First-principles data

At the G₀W₀@r²SCAN, before the exciton level, tetragonal SnRb₂Te₅ (space group I4/mcm) shows a calculated QP gap Eg (G₀W₀, no e–h interaction) of 1.20 eV.
At the G₀W₀@r²SCAN, before the exciton level, scheelite SrWO4 (space group I41/a) shows a calculated QP gap Eg (G₀W₀, no e–h interaction) of 7.06 eV.